ωB97X-D3(BJ) predicts that the transition state of the gas-phase reaction MoOF4 + HOSiH2OSiH2OH → MoO(OSiH2OSiH2OH)F3 + HF (singlet path; second reactant: a molecular model of a pair of neighbouring silanols; surface modeled: silica) has an interatomic distance R(H-F) of the incipient bond of 1.20 Å and a H–F Mayer bond order (forming bond) of 0.42.
ωB97X-D3(BJ) predicts that an intermediate of the gas-phase protolysis IrF6 + HCl → IrClF5 + HF (quartet, whose only reacting bonds are the old Ir-F and the new H-F) has a r_H–F (bond formed during the reaction) of 1.00 Å and a bond order (Mayer) of the H–F bond formed on going from reactants to products of 0.72.
ωB97X-D3(BJ) predicts that the reactant complex of the gas-phase protolysis HfF4 + HCOOH → Hf(HCOO)F3 + HF (singlet) has a r_H–F (bond formed during the reaction) of 1.63 Å and a bond order (Mayer) of the H–F bond formed on going from reactants to products of 0.11.